First-principles data

1. first-order saddle point on the gas-phase protolysis pathway from W(OH)3Cl3 + H2O to W(OH)4Cl2 + HCl, singlet pathway: ωB97X-D3(BJ) r_W–Cl (breaking bond) 3.01 Å, order of the breaking tungsten-chlorine bond from Mayer analysis 0.35, r_H–O (breaking bond) 1.34 Å, order of the breaking hydrogen-oxygen bond from Mayer analysis 0.27, forming W–O bond length 2.07 Å, Mayer bond order between the bond-forming W and O atoms 0.72
2. protonolysis reaction W(CH3)6(g) + HCl(g) → W(CH3)5Cl(g) + CH4(g): ωB97X-D3(BJ) distance between the newly bonded W and Cl atoms in the first product 2.32 Å, W–Cl Mayer bond order in the first product (new bond) 1.06, charge on W in the first product from Hirshfeld population analysis 0.63 e, r(H–C) for the bond formed in the second product 1.10 Å, H–C Mayer bond order in the second product (new bond) 1.00